Computed values

We ran r2SCAN+U on Cu2NiHfO6 (R3, rhombohedral) and found that its V/N is 10.3 Å^3/atom.

When MgV2Se4 (I-4m2, tetragonal) is calculated with r2SCAN+rVV10, the V/N is 21.9 Å^3/atom.